Computed values

Within PBEsol, a (11-20)-oriented surface of Pb4CdS3Se2 [R3m] (6.2 Å film) (remark: doubtful: the cell's symmetry or starting geometry may have kept it from a lower structure) is found to have an ionization potential of 4.66 eV.